Computed values

Task: estimate the r²SCAN result for a substitutional nitrogen impurity (N_O) in low-density (4.75 g cm⁻³) amorphous InGaZnO4 (on O site, pre-defect bond distances to Ga/In/In = 1.84/2.04/2.11 Å) (remark: a learned potential made the glass; not checked against measurements, and a related check on crystals missed; a single hole may be bound too weakly; one site in one model).
Answer: (+/0) donor level below the conduction band 0.55 eV and (+/0) donor level above the valence band 0.81 eV

Task: estimate the r2SCAN+rVV10 with HSE06 band edges result for Li_i in Ge4SeS3 (P-1) (ordered alloy) (remark: a lower state may be missing).
Answer: highest stable charge state 1 e and lowest value of q among the stable charge states 0.00 e

Task: estimate the HSE06+D3(BJ)//r2SCAN+rVV10 result for a lone Ag ad-atom directly on InAs(110), with no layer in between (remark: the same calculation in r2SCAN+rVV10 missed its lab check on metal adatoms).
Answer: adatom binding energy relative to the free atom (negative = bound) -1.735 eV

Task: estimate the PBEsol result for wurtzite GaN alloyed with Be and Ge at 25% and 25% of the cation sites, respectively (fully relaxed, one Ga24Be12Ge12N48 SQS, lowest unconstrained polarization switching pathway found for 48 f.u.) (remark: not checked against measurements).
Answer: polarization switching barrier 97.4 meV per formula unit